Calculated properties

LDA on r2SCAN+rVV10 geometries gives a w-AlN(0001) capacitor (Pt(111) electrodes, shorted, V = 0) (8 cation planes thick, fcc Pt strained to fit the film, abrupt single-domain model, with 1/3 N removed and 1/3 O added for each outermost cation at its top interface, polarized away from the top interface) (remark: not checked against measurements; an electrode reconstructed; an electrode reconstructed in the reference capacitor) a shift of the top interface's electron barrier from the stoichiometric interface's of -0.10 eV.
LDA on r2SCAN+rVV10 geometries predicts that a short-circuited TiN(111)/Hf$_{0.5}$Zr$_{0.5}$O$_2$(001)/TiN(111) capacitor with a polar Pca2_1 film and Ti-terminated electrodes (8 cation planes thick, ordered alloy, rock-salt TiN strained to fit the film, abrupt single-domain model, polarization counted from cubic fluorite, with Hf in place of all the outermost cations at its top interface, polarized toward the top interface) (remark: not checked against measurements; the reference film became distorted at an interface) has a shift of the top interface's electron barrier from the stoichiometric interface's of 0.56 eV.
TASK on r2SCAN+rVV10 geometries gives the short-circuited Mo(110)/Pca2_1-Hf$_{0.5}$Zr$_{0.5}$O$_2$(001)/Mo(110) heterostructure (8 cation planes thick, ordered alloy, bcc Mo strained to fit the film, abrupt single-domain model, polarization counted from cubic fluorite, with Zr in place of all the outermost cations at its top interface, polarized away from the top interface) (remark: not checked against measurements) a shift of the top interface's electron barrier from the stoichiometric interface's of 0.25 eV.
RPBE on r2SCAN+rVV10 geometries gives a Pca2_1 Hf$_{0.5}$Zr$_{0.5}$O$_2$(111) ferroelectric capacitor with Ir(111) electrodes under short-circuit boundary conditions (6 cation planes thick, ordered alloy, fcc Ir strained to fit the film, abrupt single-domain model, polarization counted from cubic fluorite, with 1/2 N added for each outermost cation at its top interface, polarized toward the top interface) (remark: not checked against measurements) a shift of the top interface's electron barrier from the stoichiometric interface's of 0.02 eV.
LDA on r2SCAN+rVV10 geometries predicts that a w-Al$_{0.67}$Sc$_{0.33}$N(0001) capacitor (Mo(110) electrodes, shorted, V = 0) (8 cation planes thick, ordered alloy with zigzag chains of the rarer cation, bcc Mo strained to fit the film, single domain, with 1/3 F added for each outermost cation at its top interface, polarized away from the top interface) (remark: not checked against measurements; an interface reacted) has a shift of the top interface's electron barrier from the stoichiometric interface's of 0.02 eV.